Simulation summary

Calculations on Ni₂CuZn (C2/m, no. 12) (on the lattice of Ir2CuZn) with r²SCAN yield an electronic density of states near the Fermi level (within about 0.2 eV) of 0.720 states/eV per atom, a Fermi velocity averaged over the Fermi surface of 3.892 10⁵ m/s, a spin polarisation near the Fermi level of -40.66 % and a maximum local spin moment of 0.499 Bohr magnetons.

With HSE06, we obtain for Pb₃ZnS₄ (P4/mmm, no. 123) a ΘD (elastic) of 218.8 K.

With r²SCAN, we obtain for LaInGe₂ (P-3m1, no. 164) a density of 6.577 g/cc, a ⟨dNN⟩ of 2.805 Å, a lattice constant a of 4.462 Å, a c-axis lattice parameter of 11.69 Å and an average distance from Ge to its 3 nearest neighbors of 2.653 Å.

Calculations on Zr₂WRh (P4/mmm, no. 123) with HSE06 yield a mean atomic volume of 18.0 Å³/atom.